DFT results

phonons at Γ and the response to a field (r2SCAN+rVV10) gives epsilon-indium monoselenide [No. 187] a static permittivity entered in the AMSET transport calculation of 9.7 and an effective energy of the polar optical phonons of 26 meV.

phonons at Γ and the response to a field (r2SCAN+rVV10) predicts that PbBi2Se4 [No. 166] has a static permittivity entered in the AMSET transport calculation of 69.0 and an effective energy of the polar optical phonons of 20 meV.

phonons at Γ and the response to a field (r2SCAN+rVV10) predicts that NaBeSb [P63/mmc] (temperature: 900, bands: hse06, carriers: holes, doping: 19) has a static permittivity entered in the AMSET transport calculation of 12.4 and an effective energy of the polar optical phonons of 24 meV.

phonons at Γ and the response to a field (r2SCAN) gives B1 magnesium selenide a static permittivity entered in the AMSET transport calculation of 17.2 and an effective energy of the polar optical phonons of 39 meV.

phonons at Γ and the response to a field (r2SCAN+rVV10) gives SbSiTe3 [No. 148] (temperature: 600, bands: hse06, carriers: electrons, doping: 19) a static permittivity entered in the AMSET transport calculation of 33.4 and an effective energy of the polar optical phonons of 17 meV.

phonons at Γ and the response to a field (r2SCAN) predicts that clinopyroxene magnesium metagermanate [No. 15] has a static permittivity entered in the AMSET transport calculation of 8.0 and an effective energy of the polar optical phonons of 75 meV.

phonons at Γ and the response to a field (r2SCAN+rVV10) predicts that ZnIn3AsSe4 [No. 1] has a static permittivity entered in the AMSET transport calculation of 10.9 and an effective energy of the polar optical phonons of 25 meV.

phonons at Γ and the response to a field (r2SCAN+rVV10) predicts that AgCdAlTe3 [No. 122] (temperature: 600, bands: hse06, carriers: electrons, doping: 19) has a static permittivity entered in the AMSET transport calculation of 9.9 and an effective energy of the polar optical phonons of 22 meV.

phonons at Γ and the response to a field (r2SCAN) predicts that CdGaSbS [No. 160] (temperature: 300, bands: hse06, carriers: electrons, doping: 18) has a static permittivity entered in the AMSET transport calculation of 12.5 and an effective energy of the polar optical phonons of 30 meV.

phonons at Γ and the response to a field (r2SCAN) predicts that K2Mg3SiP4 [No. 21] has a static permittivity entered in the AMSET transport calculation of 12.4 and an effective energy of the polar optical phonons of 23 meV.

phonons at Γ and the response to a field (r2SCAN+rVV10) gives Sr3Ga2As4 [No. 15] (temperature: 600, carriers: holes, doping: 19) a static permittivity entered in the AMSET transport calculation of 17.0 and an effective energy of the polar optical phonons of 22 meV.

phonons at Γ and the response to a field (r2SCAN) predicts that CaBi4O9 [P2/c] has a static permittivity entered in the AMSET transport calculation of 25.5 and an effective energy of the polar optical phonons of 44 meV.

phonons at Γ and the response to a field (r2SCAN) gives CaIn2P2 [No. 194] a static permittivity entered in the AMSET transport calculation of 17.1 and an effective energy of the polar optical phonons of 39 meV.

phonons at Γ and the response to a field (r2SCAN) predicts that Li5BiS4 [No. 10] (temperature: 900, bands: hse06, carriers: electrons, doping: 19) has a static permittivity entered in the AMSET transport calculation of 33.6 and an effective energy of the polar optical phonons of 35 meV.

phonons at Γ and the response to a field (r2SCAN) predicts that LiCuIn2Se4 [I-4] has a static permittivity entered in the AMSET transport calculation of 10.4 and an effective energy of the polar optical phonons of 26 meV.

phonons at Γ and the response to a field (r2SCAN) gives Ba3AlP3 [Cmce] a static permittivity entered in the AMSET transport calculation of 20.2 and an effective energy of the polar optical phonons of 27 meV.

phonons at Γ and the response to a field (r2SCAN+rVV10) gives CaSnCl4 [No. 12] a static permittivity entered in the AMSET transport calculation of 35.9 and an effective energy of the polar optical phonons of 25 meV.

phonons at Γ and the response to a field (r2SCAN+rVV10) gives In3AsSe3 [No. 8] a static permittivity entered in the AMSET transport calculation of 13.3 and an effective energy of the polar optical phonons of 14 meV.

phonons at Γ and the response to a field (r2SCAN+rVV10) gives TlYTe2 [No. 166] (temperature: 900, carriers: electrons, doping: 19) a static permittivity entered in the AMSET transport calculation of 19.7 and an effective energy of the polar optical phonons of 16 meV.

phonons at Γ and the response to a field (r2SCAN) gives ordered Ga0.5Al0.5N [No. 33] (temperature: 600, bands: hse06, carriers: holes, doping: 19) a static permittivity entered in the AMSET transport calculation of 9.0 and an effective energy of the polar optical phonons of 99 meV.

phonons at Γ and the response to a field (r2SCAN+rVV10) predicts that SrBi2O6 [No. 162] has a static permittivity entered in the AMSET transport calculation of 10.7 and an effective energy of the polar optical phonons of 46 meV.

phonons at Γ and the response to a field (r2SCAN) gives Cu2BeGeS4 [No. 82] (temperature: 600, bands: hse06, carriers: electrons, doping: 19) a static permittivity entered in the AMSET transport calculation of 9.8 and an effective energy of the polar optical phonons of 48 meV.

phonons at Γ and the response to a field (r2SCAN) gives BeZnSn2As4 [No. 82] a static permittivity entered in the AMSET transport calculation of 14.4 and an effective energy of the polar optical phonons of 28 meV.

phonons at Γ and the response to a field (r2SCAN+rVV10) predicts that Ba3Sn2P4 [No. 14] has a static permittivity entered in the AMSET transport calculation of 17.4 and an effective energy of the polar optical phonons of 27 meV.